First-principles data

Formula; Symmetry; Method; Remark; Result
GeSbSe₂I; C2/m, monoclinic; optB86b-vdW; -; "density 5.59 g/cm³; energy above competing phases 25 meV/atom"
Ni₃OsO₆; R3, rhombohedral; r²SCAN+U; -; formation energy -1.2 eV/atom
MnTi6WO16; Pmmm; r²SCAN+U; -; formation energy -3.0 eV/atom
PrInN2; Pna21; PBEsol; 4f moments left out; net magnetic moment 0.0 μB/atom